- dissociation of adsorbed COOH into adsorbed CO₂ and H on Rh(211): RPBE//rev-vdW-DF2 activation barrier from the adsorbed reactant 1.06 eV
- surface reaction CH₂CH(a) → CH₂(a) + CH(a) on Si-terminated MnP-structured RhSi(011) (axes b < a < c): rev-vdW-DF2 (remark: this method missed its lab check) activation barrier from the adsorbed reactant 1.56 eV
- the reaction PH2* → PH* + H* on Si-terminated Mo3Si(110): RPBE//rev-vdW-DF2 activation barrier from the adsorbed reactant 0.34 eV
- the reaction NH3* → NH2* + H* on Mo/Si-terminated tetragonal MoSi2(110): RPBE//rev-vdW-DF2 activation barrier from the adsorbed reactant 1.64 eV, energy of the transition state relative to the gas-phase reactant 0.92 eV
- dissociation of adsorbed Mo(C₂H₅)F₃ into adsorbed Mo(C₂H₅)F₂ and F on Mo(110): optB88-vdW//rev-vdW-DF2 (remark: the same calculation in rev-vdW-DF2 missed its lab check; the saddle has no imaginary mode on a rigid slab) activation barrier from the adsorbed reactant 0.44 eV
- CH₂NH₂(a) → CHNH₂(a) + H(a) on HfN(100)-Hf/N: RPBE//rev-vdW-DF2 (remark: the program warned about an electronic state) activation barrier from the adsorbed reactant 1.50 eV
- Al/Co-terminated CoAl(110): Al(Me-amd)(CH₃)₂* -> Al(CH₃)₂* + Me-amd*, Me-amd: N,N'-dimethylacetamidinate: RPBE//rev-vdW-DF2 (remark: a bond is so stretched that an adsorbate may be little more than its pieces; the barrier may be far too high, as the path may not begin at the reactant's lowest pose) activation barrier from the adsorbed reactant 0.55 eV
- SiCl₃CH₃(ads) → CH₃(ads) + SiCl₃(ads) on Si-terminated t-WSi₂(112): optB88-vdW//rev-vdW-DF2 (remark: the same calculation in rev-vdW-DF2 missed its lab check; only an estimate, as no saddle converged) activation barrier from the adsorbed reactant 1.98 eV, energy of the transition state relative to the gas-phase reactant 1.43 eV
- the reaction cyclo[C(CH3)CH2CH2CHCH]* → MeCpH* + H* on Si-terminated PtSi(011) (axes b < a < c), MeCpH: 1-methylcyclopentadiene: r²SCAN+rVV10//rev-vdW-DF2 (remark: the same calculation in rev-vdW-DF2 missed its lab check) activation barrier from the adsorbed reactant 1.08 eV
- reaction NiCl* → Ni* + Cl* on Ni-terminated δ-Ni2Si(100) (axes b < a < c): r²SCAN+rVV10//rev-vdW-DF2 (remark: the same calculation in rev-vdW-DF2 missed its lab check) activation barrier from the adsorbed reactant 0.35 eV
- dissociation of adsorbed Al(CH₃CH(CH₂)CH₃)2Cl into adsorbed Al(CH₃CH(CH₂)CH₃)2 and Cl on Al-terminated Al₃Ta(110): RPBE//rev-vdW-DF2 (remark: a pose with a barely broken bond is lower) activation barrier from the adsorbed reactant 0.32 eV
- elementary step CH₃NH₂* → CH₃* + NH₂* on θ-CuAl₂(001) with Al termination: optB88-vdW//rev-vdW-DF2 (remark: the same calculation in rev-vdW-DF2 missed its lab check) activation barrier from the adsorbed reactant 1.90 eV, energy of the transition state relative to the gas-phase reactant 0.76 eV
- reaction Mo((CH3)3CN)2(NH2)* → Mo((CH3)3CN)2(NH)* + H* on Mo/N-terminated β-Mo2N(001): RPBE//rev-vdW-DF2 (remark: the program warned about an electronic state) activation barrier from the adsorbed reactant 1.03 eV
- reaction cyclo[CH₂CH₂CH₂CH₂CH₂]* → cyclo[CH₂CH₂CH₂CH₂CH]* + H* on Al-terminated RuAl(100): rev-vdW-DF2 (remark: this method missed its lab check) activation barrier from the adsorbed reactant 1.23 eV, energy of the transition state relative to the gas-phase reactant 0.82 eV
- PH* dissociation to H* and P* on the Ir(111) surface: rev-vdW-DF2 (remark: this method missed its lab check; the saddle is mainly another motion than the bond's breaking) activation barrier from the adsorbed reactant 0.40 eV
- the reaction Ru(CH3NC(CH2)NCH3)(Me-amd)(CO)2* → Ru(Me-amd)(CO)2* + CH3NC(CH2)NCH3* on Ru(10-11), Me-amd: N,N'-dimethylacetamidinate: optB88-vdW//rev-vdW-DF2 (remark: the same calculation in rev-vdW-DF2 missed its lab check) activation barrier from the adsorbed reactant 0.66 eV